DFT results

BaMgPdPtO6 (P-31m) by HSE06 hybrid DFT => theoretical minimum direct band gap 3.15 eV
AsHfIr (Pnma) by Meep, on r²SCAN => contrast for dense lines and spaces on the mask 98.3 %, best focus (BF) difference between two pitches on the photomask 6.2 nm
AlNbO₆Sn₂ (R3) by r2SCAN meta-GGA (remark: with spin-orbit coupling) => decomposition energy (negative if stable) 52 meV per atom
CaHfSi2O7 (C2) by r2SCAN meta-GGA => net magnetic moment μ 0.00 μB per atom
F₃P (Pnma), (102) surface plane by r²SCAN+rVV10 (remark: perhaps lowered by a distortion) => surface formation energy 0.08 J/m2
ZnGaNbWMoO8 (Cc) by r2SCAN meta-GGA => bulk modulus B 210 GPa
As2S3 (P31), temperature: 600, bands: hse06, doping: 21 by Boltzmann transport at a constant relaxation time (r²SCAN's bands fitted to HSE06's, with spin-orbit coupling) => p-type Seebeck coefficient S (CRTA, p = 10²¹ cm⁻³, T = 600 K) 33 μV/K, conductivity mass for p-type doping of 10²¹ cm⁻³ at 600 K 1.09 mₑ, p-type Fermi surface complexity factor Nv*K* (10²¹ cm⁻³, 600 K) 0.4, p-type power factor maximised over carrier concentration at 600 K for a 10 fs scattering time 10.9 μW/(cm K²), maximum p-type power factor along the best axis at 600 K (τ = 10 fs) 19.9 μW/(cm K²), ratio of the maximum p-type power factor along the best axis to the worst-axis power factor at the same carrier concentration and 600 K 3.2
As₂InRb₃ (Ibam) by r²SCAN+rVV10 => modulus of rigidity 9 GPa, elastic modulus (E) 24 GPa
Cd₂CuS₄Sb₂Se₂Tl (I4̄) by r2SCAN meta-GGA => net magnetic moment μ 0.00 μB per atom
HLiO (P4/nmm) by r²SCAN+rVV10 => ρ 1.56 g/cm³, decomposition energy (negative if stable) 7 meV per atom, crystal binding energy relative to isolated atoms 3.93 eV/atom [experiment: density = 1.5 g/cm³ (298 K), cohesive energy = 1111.1 kJ/mol (standard enthalpy of atomisation at 298 K)]
ordered Hf₀.₂₅Zr₀.₇₅N (P3̄m1), spin-orbit: if heavy by Ziman's formula (on r²SCAN's electron-phonon coupling, with PBEsol's spin-orbit correction) => r2SCAN phonon-limited temperature coefficient of resistivity α at 300 K with any correction for spin-orbit coupling 0.457 % per K
monoclinic WO3 (P21/c), (001) surface by r²SCAN+U => surface formation energy 1.96 J/m2
Ho3Fe4Ge4 (Immm) by r2SCAN meta-GGA (remark: 4f moments left out) => net magnetic moment μ 0.00 μB per atom
KS₂Sb (C2/c), temperature: 600, bands: hse06, doping: 21 by Boltzmann transport at a constant relaxation time (r²SCAN's bands fitted to HSE06's, with spin-orbit coupling) => CRTA Seebeck coefficient α at an n-type doping level of 10²¹ cm⁻³ and 600 K -118 μV/K, electron transport effective mass at 600 K and a carrier density of 10²¹ cm⁻³ 0.72 mₑ, complexity factor Nv*K* for n-type doping of 10²¹ carriers/cm³ at 600 K 5.4, peak thermoelectric power factor (PF) for electrons at 600 K with a constant relaxation time of 10 fs 54.8 μW/(cm K²), maximum n-type power factor along the best axis at 600 K (τ = 10 fs) 82.7 μW/(cm K²), n-type power factor anisotropy at 600 K (best-axis peak over worst-axis value at the same doping) 44.8
KMgBi (P4/nmm), temperature: 900, bands: hse06, carriers: holes, doping: 19 by AMSET without the carriers' screening of phonons (r²SCAN's bands fitted to HSE06's, with spin-orbit coupling) => Seebeck coefficient calculated with AMSET at 900 K and a hole concentration of 10¹⁹ cm⁻³ 302 μV/K, AMSET power factor S²σ at optimal hole doping at 900 K 8.3 μW/(cm K²), AMSET best-axis power factor S²σ at optimal hole doping at 900 K 11.0 μW/(cm K²), best-to-worst-axis S²σ ratio at 900 K from AMSET, at the hole concentration that maximises the best-axis S²σ 5.2, ZT_max (p-type, T = 900 K, κph assumed) 0.41
BiCuO2 (P21/m) by a fit to the RPA's screening (on r²SCAN's bands) => range-separation parameter μ 1.28 Å⁻¹